Computed values

crystal & symmetry & method & N(EF) [per eV per atom] \\
\hline
TaW3Mo8 & Immm & DFT (r2SCAN) & 0.47 \\
Ba2AuZn & R3m & r2SCAN+rVV10 & 0.96 \\
Ta5B6 & Cmmm & DFT (r2SCAN) & 0.23 \\
TaVSe3 & C2/m & r2SCAN+rVV10 & 0.17 \\